| compound | symmetry | system | method | remark | result |
|---|---|---|---|---|---|
| nickel monoaluminide | Pm-3m, no. 221 | freestanding (111) thin film (t = 0.74 nm), 9 atomic layers, Al-terminated on both sides, T = 300 K, transport along [1-21] | r2SCAN | not checked against measurements | ballistic conductance per width 9.08 G₀/nm; ballistic conductance per cross-sectional area 0.946 ×10¹⁵ S/m²; ratio to the bulk's ballistic conductance per area 0.904; ratio to the bulk's conductivity (at the same constant relaxation time) 0.675 |
| titanium disilicide | Fddd, no. 70 | C54 phase, b < a < c, (001)[100] shear, all other stress components relaxed | PBEsol | - | true shear stress (at 1.4% shear strain) 1.05 GPa; true shear stress (at 3.5% shear strain) 2.66 GPa; true shear stress (at 7% shear strain) 5.44 GPa; true shear stress (at 10.5% shear strain) 8.25 GPa; true shear stress (at 14% shear strain) 10.8 GPa; true shear stress (at 17.5% shear strain) 13.0 GPa |
| oxidative attack of H2O2 on the Ge–Si bond of the GeH(GeH3)2–SiH3 cluster model of SiGe in water | - | explicit solvation by 3 extra waters, 1 molar etchant, oxidation in more than one elementary step | PBE0-D3(BJ)/SMD//B3LYP-D4 | this method missed its lab check; the change with temperature is unreliable; ωB97M-V's barriers for Ge and SiGe are far above those from measured etch rates | log10 of the Eyring rate per bond in s⁻¹ (80 °C, 1 mol/L of etchant) -5.8 |
| clean Mo(110) | - | MoCl5 adsorbed on a full inhibitor layer of benzenethiol (bound by PhSH → C6H5* + S* + ½ H2; 2.0 per nm²), less one molecule per cell,, lateral cell area: 1.54 nm² | transition-state theory on r2SCAN+rVV10 | not checked against measurements; with estimated vibrations | Arrhenius activation energy of molecular desorption (400 °C) 6.70 eV; log10 of the prefactor of molecular desorption in s⁻¹ (400 °C) 18.1; log10 of the rate constant of molecular desorption in s⁻¹ (250 °C) -46.5; log10 of the rate constant of molecular desorption in s⁻¹ (400 °C) -32.1; log10 of the rate constant of molecular desorption in s⁻¹ (550 °C) -23.0 |
| gas-phase reaction Al(iPr-amd)I2 → AlHI2 + CH3CH(CH3)NC(CH3)NC(CH3)CH3 | - | iPr-amd: N,N'-diisopropylacetamidinate | CCSD(T)//PBE0-D3(BJ) | the same calculation in ωB97M-V missed its lab check on main-group barriers; the saddle lies below the separated products; a bond opens before this saddle, over an unknown barrier | activation enthalpy at 298 K (one step) 192.7 kJ/mol |
| gas-phase reaction AlCl2(OMe) → AlHCl2 + HCHO | - | - | transition-state theory on ωB97M-V//PBE0-D3(BJ) | not checked against measurements; the saddle lies below the separated products | log10 of the high-pressure rate constant in s⁻¹ (200 °C) -7.3; log10 of the high-pressure rate constant in s⁻¹ (300 °C) -3.7; log10 of the high-pressure rate constant in s⁻¹ (400 °C) -1.2 |
| [Ag(C2H3N3)(H2O)2]⁺ cation in water | - | T-shaped, singlet, ligand bound by 1 ring N, protonated at ring N; ligand, in any protonation state: 1,2,4-triazole | ωB97M-V/SMD//B3LYP-D4 with 12 explicit outer waters | - | total intrinsic atomic orbital charge on the outer waters 0.14 e |
| YNiGa4 | Cmcm | r2SCAN structure, axes a < c < b | PBEsol | - | product ρλ of resistivity and mean free path (constant mean free path, along a) 13.2 ×10⁻¹⁶ Ω m²; product ρλ of resistivity and mean free path (constant mean free path, along b) 24.2 ×10⁻¹⁶ Ω m²; product ρλ of resistivity and mean free path (constant mean free path, along c) 14.1 ×10⁻¹⁶ Ω m²; product ρλ of resistivity and mean free path (constant mean free path, from the conductivity's mean over directions) 15.9 ×10⁻¹⁶ Ω m² |
| Er-doped tetragonal (P42/nmc) ZrO2 with Er on 6.25% of cation sites and compensating vacancies on 1.56% of O sites | - | 0 GPa, Zr30Er2O63 quasirandom supercell, single configuration | r2SCAN | the same calculation in r2SCAN+rVV10 missed its lab check | energy relative to the polar Pca21 phase 4.5 meV per formula unit |
| gas-phase conversion of AlH(CH3)2 to Al(CH3)2Cl via protonolysis by HCl with release of H2 | - | - | ωB97M-V//ωB97X-D3(BJ) | - | reaction enthalpy at 298 K -160.2 kJ/mol; Gibbs energy of reaction at 100 °C and 1 bar -151.2 kJ/mol; Gibbs energy of reaction at 200 °C and 1 bar -149.0 kJ/mol; Gibbs energy of reaction at 300 °C and 1 bar -146.9 kJ/mol; Gibbs energy of reaction at 400 °C and 1 bar -145.0 kJ/mol |
| amorphous In-Ga-Zn oxide (In:Ga:Zn = 2:1:1) | - | O atom (bonded to 2 In and 1 Ga; 2.30 Å from the defect) at an O vacancy (charge +2; the missing O was bonded to 2 In and 1 Ga; nearest metals In at 2.3 Å, Ga at 2.4 Å, In at 2.4 Å, In at 2.7 Å and Ga at 3.5 Å) | HSE06 on r2SCAN geometries | such values missed their lab check; a learned potential made the glass; includes a lasting rearrangement of the glass | quadrupole coupling C_Q of ¹⁷O 5.14 MHz |
| amorphous In-Ga-Zn-O (In:Ga:Zn = 1:2:1) | - | Zn atom (bonded to 4 O; 3.98 Å from the defect) at an O vacancy (charge +2; the missing O was bonded to 3 Ga; nearest metals Ga at 2.5 Å, Ga at 2.6 Å, Ga at 2.8 Å, Zn at 3.5 Å and Ga at 3.6 Å) | HSE06 on r2SCAN geometries | such values missed their lab check; a learned potential made the glass; includes a lasting rearrangement of the glass | quadrupole coupling C_Q of ⁶⁷Zn -18.2 MHz |
| zinc oxide | - | Os dopant on a Zn site (OsZn), charge state +2 | r2SCAN | such values missed their lab check | initial-state O 1s binding-energy shift from the perfect crystal (mean over 3 atoms 1.9 Å from the defect's centre) 2.01 eV; initial-state O 1s binding-energy shift from the perfect crystal (one atom 2.1 Å from the defect's centre) 1.15 eV; initial-state O 1s binding-energy shift from the perfect crystal (one atom 2.2 Å from the defect's centre) 1.15 eV |
| isolated system of one neutral boron atom and one neutral niobium atom | - | lowest state found, classical two-body scattering using the repulsive portion of V(R), COM collision energy | scalar-relativistic MP2 | not checked against measurements | momentum-transfer cross section (at 100 eV) 2.36 Å²; momentum-transfer cross section (at 300 eV) 1.34 Å²; momentum-transfer cross section (at 1000 eV) 0.605 Å²; momentum-transfer cross section (at 3000 eV) 0.256 Å² |
| W(001)/Hf0.5Zr0.5O2 (orthorhombic)/W(001) + 6.0 O/nm² | - | O atom (bonded to 1 W at 2.02 Å and 2 Hf at 2.11 to 2.32 Å; 1.7 Å into the orthorhombic Hf0.5Zr0.5O2 from the electrode's outer plane that the polarization points away from) in a stack | PBEsol ΔSCF on r2SCAN geometries | atoms' shifts narrowly missed their lab check; one small model of the interface; the stack has a lower, rebuilt form; the oxide's binding energies are probably too high | core-level O 1s binding energy (from the Fermi level, calibrated to one measured line) 530.25 eV |
| polar orthorhombic (Pca21) Hf0.5Zr0.5O2 with Ti on 25% of the cation sites | - | stress-free, one quasi-random Hf12Zr12Ti8O64 cell | r2SCAN+rVV10 | - | volume per cation site 32.36 Å³; mean polar displacement of the anions from their fluorite sites 0.263 Å |
| amorphous In-Ga-Zn-O (In:Ga:Zn = 5:1:3) | - | hydroxyl's O at interstitial H (charge -1; with two electrons trapped on metals) | LAK ΔSCF on r2SCAN geometries | a learned potential made the glass; most sites may ionize in a larger cell; some sites aren't minima in HSE06; most sites include a lasting rearrangement of the glass; most sites are probably less stable than at charge +1 | scatter (1σ) of the core-level O 1s binding-energy shift (over 16 sites) 0.52 eV |
| beta-silicon nitride | - | H–Si defect pair (H_i–Si_N), charge +1, spin 1/2, on the N site with 3 Si at a mean 1.74 Å, about Cs symmetry, nucleus: Si with 3 N at 1.72 to 1.75 Å and 1 Si at 2.19 Å, 2.19 Å from the atom with the most spin, mean of 2 alike | r2SCAN on HSE06 geometries | this charge is never the stable one; the isotropic part lacks core polarization | isotropic ²⁹Si hyperfine coupling a -23.0 MHz; axial ²⁹Si hyperfine coupling b (A∥ = a + 2b) -4.24 MHz |
| amorphous In-Ga-Zn-O (In:Ga:Zn = 1:1:2) | - | O atom (bonded to 1 Ga and 2 Zn; 3.32 Å from the defect) at an O vacancy (charge 0; the missing O was bonded to 2 In and 2 Zn; nearest metals Zn at 1.7 Å, In at 1.7 Å, In at 2.3 Å, Zn at 3.0 Å and Ga at 3.5 Å) | LAK on r2SCAN geometries | such values missed their lab check; a learned potential made the glass; the structure isn't a minimum in HSE06 | quadrupole coupling C_Q of ¹⁷O 2.81 MHz |
| borophosphosilicate glass (Si28B6P4O75, B:P:Si = 3:2:14) | - | reaction B-O + HF → B-F + H-O of one molecule with one B-O bond, for cleavage of one 1.35 Å bond chosen for its low final-state energy, with attack on B bound to 3 O and the leaving O bridging 1 B and 1 Si at 134° | PBE0-D3(BJ) on r2SCAN+rVV10 geometries | barely checked against measurements; the glass is a bond-switching model; probably about 0.2 eV too low, to judge by coupled cluster on molecules; the attacked bond doesn't fully break | transition-state energy (relative to the free gas and the empty glass) 0.84 eV; activation barrier (from the molecule's lowest state beside the bond) 1.19 eV |
| clean Ru(0001) | - | tetrakis(dimethylamido)hafnium adsorbed on a full inhibitor layer of benzaldehyde (bound by benzaldehyde → C7H5O* + ½ H2; 2.5 per nm²), 1.57 nm² supercell, gas pressure 10 Pa | transition-state theory on optB88-vdW//r2SCAN+rVV10 | not checked against measurements; with estimated vibrations | log10 of the equilibrium fractional coverage by the intact molecule, ignoring reactions (250 °C) -5.5 |
| bare TiN(100) | - | tricarbonyl(2,3-dimethylbutadiene)ruthenium adsorbed on a full inhibitor layer of aniline (bound by aniline → C6H6N* + ½ H2; 4.5 per nm²), less one molecule per cell,, 1.78 nm² cell, gas at 10 Pa | transition-state theory on r2SCAN+rVV10 | not checked against measurements; with estimated vibrations | log10 of the equilibrium fractional coverage by the intact molecule, ignoring reactions (250 °C) -10.3 |
| extra sodium atom in compacted amorphous SiO2 | - | total cell charge +1, mean over cells of the lowest-energy site | r2SCAN | the glass is a bond-switching model | Bader charge of Na 0.91 e; net spin moment 0 μB |
| amorphous WO3 with 4.1 × 10¹⁴ OH/cm² (model of W native oxide) | - | reaction O-H* + Ru(PhEt)(Et-chd) → O-Ru(PhEt)(Et-chd·H)* (Ru(PhEt)(Et-chd) = (1-ethyl-1,4-cyclohexadiene)(ethylbenzene)ruthenium), lateral cell area: 1.46 nm² | r2SCAN+rVV10 | one patch of a glass that a learned potential made | Bader charge of the reacting H atom at the transition state 0.46 e; Bader charge of the reacting Ru atom at the transition state 0.77 e; Bader charge of the reacting C atom at the transition state -0.23 e |